a-HfO2 at 6.7 OH nm⁻² with surface-bound O-Ru(EtCp)* from the Ru(EtCp)(dmpd) + O-H* ligand-exchange step with Hdmpd elimination, reaction Ru(EtCp)* + H2 → RuH* + EtCpH, A = 1.19 nm², P = 10 Pa by transition-state theory on optB88-vdW//r²SCAN+rVV10 (remark: not checked against measurements; from a constrained structure, not a true saddle; one patch of a glass that a learned potential made; the reference surface relaxed to a lower form; with estimated vibrations) => log10 of the net rate per site in s⁻¹, ignoring competing reactions (150 °C) -28.0, log10 of the net rate per site in s⁻¹, ignoring competing reactions (250 °C) -21.1, log10 of the net rate per site in s⁻¹, ignoring competing reactions (350 °C) -16.5, log10 of the net rate per site in s⁻¹, ignoring competing reactions (450 °C) -13.2